Simulation summary

Calculations on AlMoCo10 in No. 148 with r²SCAN yield a magnetic moment of 1.24 μB per atom. With PBEsol, we obtain for Cs2MnCl5Br in No. 107 (collinear up-up-down state) a magnetic moment of 0.11 μB per atom. With LDA, we obtain for Hf4NbCrN6 in No. 38 (remark: doubtful: the run may have ended in a false, metastable or unconverged electronic or spin state) a magnetic moment of 0.00 μB per atom. With LDA, we obtain for MoMn2Al5 in I4/mmm a theoretical band-gap energy of 0.00 eV. With PBEsol, we obtain for Mo5Cr3 in No. 65 a heat of formation of 0.07 eV atom⁻¹. Calculations on VCo3 in Pm-3m (+1.6% biaxial strain in the (001) plane) with PBEsol yield a D(E) averaged from about 0.2 eV below to about 0.2 eV above E_F of 0.867 states/eV per atom, an average v_F of 2.734 10⁵ m/s, an energy difference ΔE with respect to the unstrained lattice of 7.396 meV/atom and an average in-plane stress (tensile positive) of 6.807 GPa. Calculations on ordered Sr1.5Ca0.5Au3Ag in No. 22 (0.5 GPa) with PBEsol yield a mean atomic volume of 23.9 Å^3/atom. With LDA, we obtain for SrIr2B2 in No. 70 ((001) plane strained biaxially by +1.5%) a D(E) averaged from about 0.2 eV below to about 0.2 eV above E_F of 0.195 states/eV per atom.